First-principles data

formula	space group	case	method	CBM depth below vacuum [eV]
YMoN3 (010) surface	C2/c, #15	outermost layer 2 N, subsurface Y, from the bulk band edges	DFT-r2SCAN	3.93
CaMg5As4 (10-10) surface	P-3m1, #164	outermost layer a half layer of Mg2As2, subsurface a half layer of Mg2As2 and CaMg, from the bulk band edges	DFT-r2SCAN	3.61
Ca4MgTe5	R-3m	(0001) surface, ending in half a plane of Mg over Te, from the bulk band edges	DFT-HSE06	2.65
In2GeSe4	C2/m	(110) surface, ending in Se over In, from the bulk band edges	r2SCAN+rVV10	4.87
Sr3Cu2Sc2O5S2 (103) surface	I4/mmm, #139	outermost layer a half layer of Sr, subsurface S, from the bulk band edges	DFT-r2SCAN	1.30
Ba2Si5N8 (100) surface	Pmn21, #31	outermost layer a half layer of Si2N4, subsurface Ba2Si3N4, from the bulk band edges	DFT-r2SCAN	1.87
Ag2ZnGeTe4 (112) surface	I-4, #82	outermost layer a half layer of Te, subsurface Ag2ZnGe, from the bulk band edges	r2SCAN+rVV10	5.40
InV2O6	C2	(010) surface, ending in InO2 over V, from the bulk band edges	r2SCAN+U	4.67
hexagonal Y2O2S	P-3m1	(0001) surface, ending in O over Y, from the bulk band edges	DFT-r2SCAN	2.12
Cu3PSe3S	Cm	(010) surface, ending in CuSe over CuSe, from the bulk band edges	DFT-r2SCAN	5.11
Mg2B2O5	P-1	(01-1) surface, ending in O over Mg, from the bulk band edges	DFT-HSE06	0.73
BaMgNiF6	P-31c	(10-12) surface, ending in 4 F over MgNi, from the bulk band edges	DFT-HSE06	1.53